Computed values

| compound | symmetry | case | theory | mean atomic volume [A^3/atom] |
|---|---|---|---|---|
| VTi3Si2Ge2 | #6 | - | r2SCAN | 15 |
| Na3NbO8 | #121 | (001) biaxial strain, ε = -2% | PET-OMAD-S (machine-learned potential) | 12 |